HfCl₄/α-cristobalite SiO₂(101) with 4.9 F nm⁻² (molecular adsorbate, areal density 0.61 nm⁻²) was studied in RPBE-D3//r2SCAN+rVV10 (remark: not checked against measurements), where its adsorbate binding energy Eb (more negative = stronger binding) equals -0.30 eV.